DFT results

Sn2Mo2SSe7 [P3m1], +0.8% biaxial strain in the (11-20) plane by rev-vdW-DF2 → lattice parameter a 3.489 Å, lattice parameter c 26.21 Å, D_calc 6.129 g/cm^3, mean NN distance 2.643 Å, minimum distance from Mo to its nearest neighbors 2.478 Å, longest Mo–neighbour distance in the first coordination sphere 2.600 Å